{"formula": "O4Sc2Zr", "sg": "Cmcm, no. 63", "xc": "r²SCAN", "largest atomic moment [μB]": 0.05, "magnetisation [T]": 0.04, "size of the spin polarisation at Fermi level [%]": 71}
{"formula": "Cu2GdO4", "sg": "C2/c, no. 15", "xc": "r²SCAN", "largest atomic moment [μB]": 6.89, "magnetisation [T]": 0.00, "lead of parallel spins over the best other order [meV per magnetic atom]": -2}
{"formula": "Ag7O16Se4", "sg": "C2, no. 5", "xc": "r²SCAN", "largest atomic moment [μB]": 0.17, "magnetisation [T]": 0.03, "size of the spin polarisation at Fermi level [%]": 90, "lead of parallel spins over the best other order [meV per magnetic atom]": 4}
{"formula": "BeSiY2", "sg": "Amm2, no. 38", "xc": "r²SCAN", "largest atomic moment [μB]": 0.15, "magnetisation [T]": 0.11, "size of the spin polarisation at Fermi level [%]": 6}
{"formula": "CoPd2", "sg": "P-3m1, no. 164", "xc": "r²SCAN", "largest atomic moment [μB]": 2.26, "magnetisation [T]": 0.76, "size of the spin polarisation at Fermi level [%]": 74, "lead of parallel spins over the best other order [meV per magnetic atom]": 19}
{"formula": "Nb2RuMo2Te4", "sg": "P4/m", "xc": "r²SCAN", "remark": "the magnetic order is undecided", "largest atomic moment [μB]": 0.21, "magnetisation [T]": 0.02, "size of the spin polarisation at Fermi level [%]": 22, "lead of parallel spins over the best other order [meV per magnetic atom]": 0.0}
{"formula": "Cr5O12", "sg": "P213, no. 198", "xc": "r²SCAN+U", "largest atomic moment [μB]": 2.28, "magnetisation [T]": 0.00, "lead of parallel spins over the best other order [meV per magnetic atom]": -12}
{"formula": "LiCoAl2", "sg": "P4/mmm", "xc": "r²SCAN", "largest atomic moment [μB]": 0.77, "magnetisation [T]": 0.00, "size of the spin polarisation at Fermi level [%]": 0.00, "lead of parallel spins over the best other order [meV per magnetic atom]": -5.6}